[PET-MAD-S 1.6+D3(BJ) (machine-learned potential)] Li5HF4 (R-3m), +1.5% biaxial strain in the (0001) plane: volume = 8.0 Å³/atom
[PET-OMAD-S (machine-learned potential)] In3Sc2N5 (C2/m): volume = 12.0 Å³/atom